Simulation summary

Calculations on AuSb2 [#58] with AM05 yield a DOS near EF (about ±0.4 eV) of 0.417 states/eV per atom.
With GGA-PBEsol, we obtain for YScSeS [Cm] a DOS near EF (about ±0.4 eV) of 0.317 states/eV per atom, a Hill shear modulus of 56.31 GPa, a VRH Young's modulus of 141.0 GPa, a frequency of the highest optical mode at Γ in the computed cell of 355.5 cm^-1, an excess enthalpy over a mechanical mixture of R3m Sc2SeS and R3m Y2SeS of 20.09 meV/atom and a Poisson's ratio (Voigt–Reuss–Hill average) of 0.252.
With GGA-PBEsol, we obtain for δ-TiN a DOS near EF (about ±0.4 eV) of 0.405 states/eV per atom and a frequency of the highest optical mode at Γ in the computed cell of 561.9 cm^-1.
With GGA-PBEsol, we obtain for CaAuAgSi2 [#22] a DOS near EF (about ±0.4 eV) of 0.285 states/eV per atom and a frequency of the highest optical mode at Γ in the computed cell of 456.4 cm^-1.